Computed values

With a photovoltaic cell's simulation (drift-diffusion, with HSE06's gap and AMSET on r2SCAN's bands), we obtain for Ba3InAs3 [Pnma] a cell efficiency under the lamp of 2.36 %, a fill factor under the lamp of 43 %, a short-circuit current per watt under the lamp of 395 mA/W and an open-circuit voltage under the lamp of 0.14 V.
With a photovoltaic cell's simulation (drift-diffusion, with HSE06's gap and AMSET on r2SCAN's bands), we obtain for ordered CdTe0.2Se0.8 [P3m1] a cell efficiency under the lamp of 0 %.